Calculated properties

Crystal & Case & Theory & Remark & Lattice relaxation energy in charge state +1, starting from the relaxed structure of charge state 0 [eV] & Huang–Rhys factor in charge state +1, starting from the geometry of charge state 0 & Effective vibrational energy ħΩ of the charge +1 state along the +1/0 configuration coordinate [meV] & Lattice relaxation energy in charge state 0, starting from the relaxed structure of charge state +1 [eV] & Huang–Rhys factor in charge state 0, starting from the geometry of charge state +1 & Effective vibrational energy ħΩ of the charge 0 state along the +1/0 configuration coordinate [meV] \\
\hline
diamond cubic Si & S-Ge pair (SSi–GeSi), N↑ − N↓ equivalent to 1 μB at q = +1 and 0 μB at q = 0 & r2SCAN & such values missed their lab check & 0.02 & 1.2 & 19 & 0.03 & 1.6 & 18 \\